First-principles data

| compound | case | functional | remark | surface stress along the cell's 5.01 Å edge (positive if tensile) [N/m] | surface stress perpendicular to the cell's 5.01 Å edge (positive if tensile) [N/m] | magnitude of the shear surface stress along the cell's 5.01 Å edge [N/m] |
|---|---|---|---|---|---|---|
| Pca2_1 HfO2 (100) slab in vacuum (6 cation layers) | polar axis along c, 3 H2O adsorbed on each surface per 25 Å² cell | r²SCAN+rVV10 | not checked against measurements | -0.17 | -2.03 | 0.35 |